cubic CdTe, substitutional arsenic on the tellurium site paired with substitutional arsenic on the tellurium site, q = +2; r2SCAN meta-GGA; Bader partial charge q on one tellurium atom lying 4.4 Å from the defect center: -0.58 e; Bader partial charge q on one cadmium atom lying 4.8 Å from the defect center: 0.58 e; Bader partial charge q on one tellurium atom lying 5.1 Å from the defect center: -0.60 e; Bader partial charge q on one tellurium atom lying 5.3 Å from the defect center: -0.56 e; Bader partial charge q on one cadmium atom lying 5.7 Å from the defect center: 0.56 e; Bader partial charge q on one tellurium atom lying 5.7 Å from the defect center: -0.59 e